First-principles data

crystal, space group, functional, elastic constant C33 [GPa], elastic constant C44 [GPa], Poisson's ratio (Hill average), longitudinal speed of sound in a polycrystal [km/s], transverse speed of sound in a polycrystal [km/s], elastic Debye temperature [K]
BaHgIn3, I-4m2, GGA-PBEsol, 67.11, 10.98, 0.357, 2.734, 1.290, 141.4